DFT results

Sn3STe2 in P-3m1 by HSE03 (remark: doubtful: the step to a band edge, which was taken from another method's bands, may not hold here) -> calculated band gap 0.00 eV
WRuN in P4/nmm, No. 129, (100) face, 4.2 Å film by MACE-MPA-0 (machine-learned potential) -> γ_surf 2.56 J/m2
CuInPI in R3m, No. 160 by GLLB-SC -> calculated band gap 1.66 eV
PtNiGeSi in Pmm2, No. 25, (110) face, 9.5 Å film by PBE -> electronic DOS in a window of about ±0.2 eV centered on the Fermi energy 0.234 states/eV per atom
dinickel germanide in P63/mmc, No. 194, (11-20) face, 6.0 Å film by PBEsol -> avg. NN distance r_NN 2.383 Å, film thickness (nucleus to nucleus) 4.344 Å, minimum atomic pair distance r_min 2.327 Å
InSbTe3 in R3m, No. 160, 2D slab, 1 layer by LDA -> calculated band gap 0.29 eV
cobalt chloride in P-3m1, No. 164, 2D slab, 1 layer by rev-vdW-DF2 -> largest local spin magnetic moment μ_spin 2.482 μ_B
iron tetraboride in Pnnm, No. 58, (010) face, 7.9 Å film by LDA (remark: doubtful) -> γ_surf 4.14 J/m2
B2PN in P4/mmm, No. 123 by GFN1-xTB (tight binding) (remark: doubtful: the cell and its end members may not have kept one structure) -> mixing energy relative to BP and BN in the Fm-3m structure 364.5 meV/atom
ScInN2 in C2/m by MACE-MPA-0 (machine-learned potential) -> G_Hill 104.6 GPa, Hill Young's modulus E_H 260.9 GPa, Poisson's ratio (Voigt–Reuss–Hill average) 0.247, longitudinal wave velocity of the polycrystalline aggregate 6.982 km/s, v_t (polycrystal) 4.047 km/s, Debye temperature (elastic) 580.8 K
CoRu in P4/mmm, No. 123 by PBEsol (remark: doubtful) -> largest local spin magnetic moment μ_spin 0.372 μ_B
NbW3 in Cmmm, No. 65 by LDA -> electronic DOS in a window of about ±0.2 eV centered on the Fermi energy 0.407 states/eV per atom, average electron speed at the Fermi level 7.325 10⁵ m/s